Computed values

At the RPBE-D3//r2SCAN+rVV10 level, CoCp2 adsorbed on β-Si3N4(0001) with 6.0 NH2 and 6.0 NH per nm² (coverage 0.67 per nm², intact) (remark: not checked against measurements) shows an energy of adsorption, negative when adsorption is favorable of -0.52 eV.
At the LDA level, wurtzite Al0.67Sc0.33N with compensating vacancies on 2.08% of the cation sites and compensating vacancies on 2.08% of the N sites (stress-free, one quasi-random Al31Sc16N47 cell, single domain) shows an elastic stiffness C11 of 286 GPa, an elastic stiffness C12 of 152 GPa, an elastic stiffness C13 of 130 GPa, an elastic stiffness C33 of 155 GPa and an elastic stiffness C44 of 96 GPa.
According to r2SCAN+rVV10, the reaction RuO4 → RuO3* + O* at a full inhibitor layer of bis(dimethylamino)dimethylsilane (bound by SiMe2(NMe2)2 → SiC6H17N2* + ½ H2; 1.9 per nm²), less one molecule per cell, on pristine Ru(0001) (1.57 nm² periodic slab model) (remark: not checked against measurements) has a ΔE_rxn (separated reactants → adsorbed products) of -5.88 eV.
At the CCSD(T)//PBE0-D3(BJ) level, the gas-phase reaction [Ge(NH2)2]2 → 2 Ge(NH2)2 (remark: not checked against measurements) shows a heat of dissociation at 298 K of 79.2 kJ mol⁻¹.
At the detailed balance with unit sticking on RPBE//rev-vdW-DF2 level, AlH(CH₃)F(ads) on IrAl(110) with Al/Ir termination (remark: the same calculation in rev-vdW-DF2 missed its lab check on binding energies; a bond is so stretched that an adsorbate may be little more than its pieces) shows a base-10 logarithm of the desorption rate constant in s⁻¹ at 200 °C of -8.2, a base-10 logarithm of the desorption rate constant in s⁻¹ at 300 °C of -3.8 and a base-10 logarithm of the desorption rate constant in s⁻¹ at 400 °C of -0.6.
At the PBEsol on r2SCAN+rVV10 geometries level, an unsupported (1̄11) nanosheet comprising 5 cationic layers of m-HfO₂ (P21/c) (2 H₂O(ads) per side per cell, cell area 44 Å²) (remark: the same calculation in r2SCAN+rVV10 missed its lab check) shows a γ_surf (mean of both faces, relative to the crystal and free H2O at 0 K) of 0.17 J/m² and an adsorption energy per H₂O relative to the bare film (negative if favorable) of -1.370 eV.
At the optB88-vdW//r2SCAN+rVV10 level, (cyclopentadienyl)tris(dimethylamido)hafnium adsorbed on a full inhibitor layer of benzotriazole (bound by benzotriazole → C6H5N3*; 2.0 per nm²) on bare W(110) (1.48 nm² cell) (remark: not checked against measurements; the adsorbed precursor has a lower state, perhaps behind a barrier) shows an adsorption energy for molecular (undissociated) adsorption, negative if favourable of -1.34 eV.
According to LAK on r2SCAN geometries, a Zn atom (neighbours O at 1.90, 1.97 and 2.02 Å; nearest metal Zn at 2.73 Å; 1.57 Å from the defect) with the most spin in its sphere at an O vacancy (charge +1; the missing O was bonded to 1 In and 3 Zn; nearest metals Zn at 1.6 Å, Zn at 1.9 Å, In at 2.5 Å, Zn at 3.2 Å and Zn at 3.5 Å) in amorphous In-Ga-Zn oxide (In:Ga:Zn = 2:1:2) (remark: a learned potential made the glass; this form is never the stable one in HSE06) has a s-orbital spin population in the atom's PAW sphere of 0.074 electrons, a p-projected spin density integrated over the atomic PAW sphere of 0.071 electrons and an on-site d spin population (PAW sphere) of -0.005 electrons.